First-principles data

Within WC, PdAuSn₈(010) surface in C222, orthorhombic (11.7 Å thin film) (remark: doubtful: it includes the strain energy of another functional's geometry) is found to have a surface energy of 0.48 J/m². A sheet of MoSeS in C2/m (2 layers) was studied in HSE06@PBE, where its electron affinity equals 3.66 eV. Neutral Ga_As (next to 4 Ga) in Ga₂AlPAs₂ in P3m1, trigonal (periodic cell with 24 atoms) was studied in DFT (PBE), where its mean outward shift of the defect site's first shell of neighbours equals 0.018 Å and its largest shift of a host atom equals 0.058 Å. Neutral V_O in ZnFe₂O₄ in I4₁/amd, tetragonal (periodic cell with 28 atoms) was studied in PBE0 (remark: doubtful: the moment doesn't fit the electron count, so bands are partly filled on this k-mesh), where its net spin moment of the cell equals 1 μB and its largest spin moment on one atom equals 4.170 μB. Within HSEsol, HgZnSeTe in R3m, rhombohedral is found to have a theoretical band gap of 0.49 eV. Within DFT (PBEsol), neutral V_Zn in ordered Mg₀.₅Zn₀.₅O in P3m1, trigonal (periodic cell with 36 atoms) is found to have a mean outward shift of the defect site's first shell of neighbours of 0.284 Å and a largest shift of a host atom of 0.621 Å. Within DFT (PBEsol), nitratine (NaNO₃) in R3̄c, rhombohedral is found to have a lattice constant a of 5.113 Å and a lattice constant c of 16.44 Å. Experimentally, NaNO3 (R-3c) has a = 5.07, c = 16.82 Å (calcite type, 298 K). Within DFT (PBEsol), the (10-11) surface of trigonal Te in P3121 (16.0 Å film) is found to have a surface energy of 0.29 J/m². trigonal Li₂ZrF₆(101̄0) surface (17.2 Å thin film) was studied in DFT-LDA, where its theoretical smallest direct gap equals 6.661 eV. Si_Al (site 8 of 8) in ordered AlSe₀.₈₇₅S₀.₁₂₅ in Cm, monoclinic (1/16 substitution) was studied in DFT-LDA (remark: doubtful), where its net spin moment of the cell equals 0.076 μB and its largest spin moment on one atom equals 0.013 μB. Within r2SCAN+rVV10, neutral V_Sn (site 3 of 3) in CdSn₅O₆ in Pmm2, orthorhombic (24-atom cell, μ_i = μ_i(pure element)) (remark: doubtful: it includes the strain energy of another functional's geometry) is found to have a defect formation energy of 2.66 eV. Within SevenNet-l3i5 (machine-learned potential), neutral V_F (site 1 of 3) in RbKAl₂F₈ in Cmmm, orthorhombic (24-atom cell, μ_i = μ_i(pure element)) is found to have a defect formation energy of 5.63 eV. A two-dimensional crystal of ordered Bi₂S₁.₅Se₁.₅ in C2/m, monoclinic (2L) was studied in r2SCAN+D3(BJ), where its ionization potential equals 5.97 eV. A two-dimensional crystal of CoSBr in Pmmn, orthorhombic (2L) was studied in rVV10, where its work function equals 5.90 eV. The (11-20) surface of CuPt-ordered InGaAs2 in R3m (8.3 Å film) was studied in DFT (PBEsol), where its surface energy equals 0.55 J/m². Within r2SCAN+SOC, Sc_Ti in TiSi in Cmmm, orthorhombic (1/16 substitution) is found to have a density of states within about 0.4 eV of the Fermi level of 0.553 states/eV per atom.